Computed values

Task: estimate the r2SCAN meta-GGA result for amorphous Y86Zr14 oxynitride with 29% N (remark: a learned potential made the glass).
Answer: static dielectric constant 22.8

Task: estimate the r2SCAN with HSE06's shift result for a-SnSiWZnO$_{x}$ (Sn:Si:W:Zn = 46:21:18:15) (remark: a learned potential made the glass).
Answer: theoretical Tauc gap energy E$_{T}$ 3.82 eV and n at 633 nm 1.908

Q: What does r2SCAN meta-GGA give for a-AlTaScO$_{x}$ (Al:Ta:Sc = 73:22:5) (remark: a learned potential made the glass)?
A: The static dielectric constant is 10.8.

Task: estimate the r2SCAN meta-GGA result for a-HfSiAlO$_{x}$ (Hf:Si:Al = 55:26:19) (remark: a learned potential made the glass).
Answer: static dielectric constant 11.5

Q: What does r2SCAN+rVV10 give for amorphous B59H27N14 at 2.428 g/cm³ (remark: a learned potential made the glass)?
A: The Young's modulus (Y) is 334 GPa, the ⟨CN⟩ is 5.25, the average bond length d$_{avg}$ is 1.696 Å, the formation energy per atom is -0.0738 eV per atom and the hydrostatic pressure is 21 GPa.

Q: What does r2SCAN meta-GGA give for amorphous In40Sn40W20 oxide (remark: a learned potential made the glass)?
A: The static dielectric constant is 15.0.

Task: estimate the r2SCAN meta-GGA result for a-Si-Y-O-N (cation ratio Si:Y = 75:25, N/(N+O) = 0.75) (remark: a learned potential made the glass).
Answer: static dielectric constant 11.3

Q: What does r2SCAN+rVV10 give for amorphous Sn31Zn30Mg24Ga15 oxide (remark: a learned potential made the glass)?
A: The density is 5.441 g/cm^3, the Young's modulus (Y) is 114 GPa, the mean cationic coordination number ⟨CN⟩ is 4.92, the average bond length d$_{avg}$ is 2.011 Å and the formation energy per atom is -1.98 eV per atom.